Calculated properties

thermal ALD of Ru on the Ru(10-15) surface from bis(cyclopentadienyl)ruthenium and H2O, doses: 10 Pa for 2 s then 100 Pa for 10 s, with 5 s purges
functional: a mean-field microkinetic model on RPBE//rev-vdW-DF2 (worse than guessing on published processes)
remark: this model missed its lab check; every site acts as a step edge in the model; the precursor already loosens a ligand as it lands; the model has no sink for the precursor's carbon, so any that stays limits growth; no growth of Ru; that may be false, as this functional puts deposition too far uphill
net number of Ru atoms deposited per unit area per cycle at 100 °C: 0.00 atoms/nm²
net number of Ru atoms deposited per unit area per cycle at 200 °C: 0.00 atoms/nm²
net number of Ru atoms deposited per unit area per cycle at 300 °C: 0.10 atoms/nm²